Calculated properties

monoclinic Sr2AgAl (P21/m)
functional: r2SCAN
V/N: 32.9 Å^3/atom

rhombohedral MnHgTe2 (R-3m)
functional: HSE06
D(E) averaged from about 0.2 eV below to about 0.2 eV above E_F: 0.287 states/eV per atom
spin polarisation near the Fermi level: 46.57 %
largest atomic spin magnetic moment: 4.017 μ_B